Calculated properties

Crystal & Symmetry & System & Theory & Remark & Result \\
\hline
InLiO & P4/mmm & under -1.5% of biaxial strain in the (001) plane (on the ordered crystal's own axes) & PBEsol & - & density of states within about 0.4 eV of the Fermi level 0.163 states/eV per atom \\
WNb3C4 & Pm-3m & - & PBEsol & doubtful & density of states within about 0.4 eV of the Fermi level 0.380 states/eV per atom; energy of mixing from NbC and WC in the Fm-3m structure -3.594 meV/atom \\
ordered Hf0.75Zr0.25N & Pm-3m & - & PBEsol & - & density of states within about 0.4 eV of the Fermi level 0.290 states/eV per atom \\
InIrLi2 & F-43m & - & PBE & - & density of states within about 0.4 eV of the Fermi level 0.318 states/eV per atom \\
ordered Sn0.375Ge0.625 & R3 & Si(Ge) center (next to 4 Ge), sublattice concentration 1/20 & rev-vdW-DF2 & - & density of states within about 0.4 eV of the Fermi level 0.395 states/eV per atom \\
B2 cobalt monoaluminide & Pm-3m & - & AM05 & doubtful & density of states within about 0.4 eV of the Fermi level 0.473 states/eV per atom \\
Sn2Au7Rb2Cs2 & R3m & - & PBE+D3(BJ) & - & density of states within about 0.4 eV of the Fermi level 0.251 states/eV per atom \\
aluminium (Al) & - & V(Al) (q = 0) center, 27-atom supercell & PBE+D3(BJ) & doubtful & density of states within about 0.4 eV of the Fermi level 0.372 states/eV per atom \\
Al3Ni2Co & P-3m1 & V(Ni) (q = 0) center, 36-atom supercell & PBEsol & - & density of states within about 0.4 eV of the Fermi level 0.559 states/eV per atom \\
ordered TiS0.5SeTe0.5 & P-3m1 & - & r2SCAN & - & density of states within about 0.4 eV of the Fermi level 0.478 states/eV per atom \\
Al9Nb3Ti4 & P4/mmm & V(Nb) (q = 0) center (site 2 of 2), 32-atom supercell & r2SCAN & - & density of states within about 0.4 eV of the Fermi level 0.606 states/eV per atom \\
B27-titanium monoboride & - & Mg(Ti) center, sublattice concentration 1/16 & PBEsol & - & density of states within about 0.4 eV of the Fermi level 0.519 states/eV per atom \\
Al3CuNi & P-3m1 & Au(Cu) center, sublattice concentration 1/6 & LDA & - & density of states within about 0.4 eV of the Fermi level 0.207 states/eV per atom \\
IrRu3O8 & C2/m & B(i) (q = 0) center, 24-atom supercell & PBE & doubtful: the average over energy may be far from the value at the Fermi level itself, and can even change the other way & density of states within about 0.4 eV of the Fermi level 0.510 states/eV per atom \\
WHfN2 & P3 & V(W) (q = 0) center (site 3 of 3), 36-atom supercell & PBE & - & density of states within about 0.4 eV of the Fermi level 0.228 states/eV per atom \\
NiTiSi & P-62m & - & LDA & - & density of states within about 0.4 eV of the Fermi level 0.625 states/eV per atom \\
MoCrB4 & Immm & - & PBEsol & - & density of states within about 0.4 eV of the Fermi level 0.540 states/eV per atom; spin polarisation near the Fermi level 29.18 %; largest spin moment on one atom 1.424 μB; Drude plasma energy (mean over directions) 5.298 eV; resistivity times mean free path, ρλ (mean over directions) 8.147 10⁻¹⁶ Ω m²; energy of mixing from MoB2 and CrB2 in the P6/mmm structure 14.97 meV/atom \\
Hf5Si3 & P63/mcm & - & PBE & - & density of states within about 0.4 eV of the Fermi level 0.497 states/eV per atom \\
GaIn2Te3 & P-3m1 & Sn(In) center, 25% Sn doping & PBE+D2 & - & density of states within about 0.4 eV of the Fermi level 0.406 states/eV per atom \\
Al2CuPt & P4mm & Ni(Pt) center, sublattice concentration 1/8 & PBEsol & - & density of states within about 0.4 eV of the Fermi level 0.334 states/eV per atom \\
VMoTe4 & P-6m2 & v(Mo) (q = 0) center, 24-atom supercell & rev-vdW-DF2 & - & density of states within about 0.4 eV of the Fermi level 0.662 states/eV per atom; spin polarisation near the Fermi level -6.99 %; net spin moment of the cell 3.367 μB; largest spin moment on one atom 0.841 μB \\
Pb2SnCa & P4/mmm & - & MS2 & - & density of states within about 0.4 eV of the Fermi level 0.443 states/eV per atom \\
In2NAs & R3m & - & r2SCAN & - & density of states within about 0.4 eV of the Fermi level 0.146 states/eV per atom \\
ReVB4 & P-6m2 & v(Re) (q = 0) center, 24-atom supercell & PBEsol & - & density of states within about 0.4 eV of the Fermi level 0.455 states/eV per atom \\
AuAgLi3F5 & Imm2 & - & r2SCAN & doubtful & density of states within about 0.4 eV of the Fermi level 0.147 states/eV per atom \\
Al3CuPt & P3m1 & V(Pt) (q = 0) center, 30-atom supercell & RPBE & - & density of states within about 0.4 eV of the Fermi level 0.226 states/eV per atom \\
AuScSi & P-6m2 & - & TPSS & doubtful: the average over energy may be far from the value at the Fermi level itself, and can even change the other way & density of states within about 0.4 eV of the Fermi level 0.422 states/eV per atom \\
nickel monoaluminide (NiAl) & R-3m & Au(Ni) center, +1.6% equibiaxial strain in (0001) ∥ cubic {111}, replacing 1 in every 16 & WC & - & density of states within about 0.4 eV of the Fermi level 0.488 states/eV per atom \\
ordered Hf0.5Zr0.5NiAl & P-62m & V(Ni) (q = 0) center (site 3 of 3), 36-atom supercell & PBE & - & density of states within about 0.4 eV of the Fermi level 0.540 states/eV per atom \\
IrWO4 & I41md & V(W) (q = 0) center, 24-atom supercell & PBE & - & density of states within about 0.4 eV of the Fermi level 0.396 states/eV per atom \\
Ag5Zn8 & I-43m & Al substituting for Zn (12-fold site), 1 in 16 & PBEsol & doubtful: the k-mesh, or the interpolation on it, may be too coarse & density of states within about 0.4 eV of the Fermi level 0.166 states/eV per atom \\
Cu2InAl3 & Fmm2 & neutral In-on-Cu antisite, 36-atom cell & PBE & - & density of states within about 0.4 eV of the Fermi level 0.327 states/eV per atom \\